First-principles data

We ran RPBE on r2SCAN geometries on Co at an interstitial site (Coᵢ) in IrSi (iridium silicide) (No. 62) (remark: not checked against measurements) and found that its solution energy of Co relative to bulk Co is 0.85 eV.